According to r²SCAN, the B(Si)-B(C) complex in beta-SiC (3C polytype, charge 0, C3v symmetry, atom: the defect's B nearest to Si, with 3 Si as neighbours) has an on-site force constant (stiffest axis, with all other atoms held) of 26.5 eV/Å², an on-site force constant (middle axis, with all other atoms held) of 26.4 eV/Å² and an on-site force constant (softest axis, with all other atoms held) of 6.80 eV/Å².